{"compound": "TiTeS", "space_group": "P3m1", "method": "r²SCAN+rVV10", "density of states at the Fermi level with spin-orbit coupling [per eV per atom]": 0.34}